tetragonal Al₃As₂Sb [I-4m2, tetragonal]
functional: DD-r2SCANH
theoretical band gap E_g: 1.92 eV

LaZnAsO [R-3m]
functional: r2SCAN+D3(BJ)
harmonic average of the effective mass of holes over crystal directions: 0.363 m0